At the r²SCAN level, CoIn3 (P42/mnm) shows a modulus of rigidity of 47.9 GPa, a Young modulus of 121 GPa, a transverse contraction ratio of 0.26, a crystal density of 8.17 g cm⁻³, a modulus of hydrostatic compression of 82.8 GPa and a universal anisotropic index of 0.17.
According to r²SCAN, Sr₂MnZn₂As₂O₂ (I4/mmm, no. 139) has a modulus of rigidity of 42.7 GPa, a Young modulus of 107 GPa, a transverse contraction ratio of 0.25, a crystal density of 5.67 g cm⁻³, a modulus of hydrostatic compression of 68.1 GPa and a universal anisotropic index of 0.58.
At the r²SCAN level, MnPt₇Ge₂Bi₂ (I4/mmm, no. 139) shows a modulus of rigidity of 44.4 GPa, a Young modulus of 120 GPa, a transverse contraction ratio of 0.35, a crystal density of 14.1 g cm⁻³, a modulus of hydrostatic compression of 133 GPa and a universal anisotropic index of 0.84.
According to r2SCAN+rVV10, SnS2 (R-3m) has a modulus of rigidity of 22.2 GPa, a Young modulus of 55.1 GPa, a transverse contraction ratio of 0.24, a crystal density of 4.34 g cm⁻³, a modulus of hydrostatic compression of 25.0 GPa and a universal anisotropic index of 6.1. In experiments on SnS2 (berndtite (beta), P-3m1), the density is 4.46 g/cm³. In experiments on SnS2 (berndtite, P-3m1), the bulk modulus is 29 GPa (single crystal, linear P-V fit to 5 GPa, static compression).
According to r²SCAN, Co₆Ge₂Si (Amm2, no. 38) has a modulus of rigidity of 83.0 GPa, a Young modulus of 218 GPa, a transverse contraction ratio of 0.31, a crystal density of 8.55 g cm⁻³, a modulus of hydrostatic compression of 192 GPa and a universal anisotropic index of 0.27.
According to r²SCAN, TaNi₂Rh (P4/mmm, no. 123) has a modulus of rigidity of 124 GPa, a Young modulus of 321 GPa, a transverse contraction ratio of 0.29, a crystal density of 12.9 g cm⁻³, a modulus of hydrostatic compression of 255 GPa and a universal anisotropic index of 0.32.
At the r²SCAN level, DyCu₂Si₂ (I4/mmm, no. 139) shows a modulus of rigidity of 80.6 GPa, a Young modulus of 200 GPa, a transverse contraction ratio of 0.24, a crystal density of 7.42 g cm⁻³, a modulus of hydrostatic compression of 127 GPa and a universal anisotropic index of 0.16.
At the r²SCAN level, ZrPdPt (Cmcm, no. 63) shows a modulus of rigidity of 48.8 GPa, a Young modulus of 135 GPa, a transverse contraction ratio of 0.38, a crystal density of 12.5 g cm⁻³, a modulus of hydrostatic compression of 183 GPa and a universal anisotropic index of 1.3.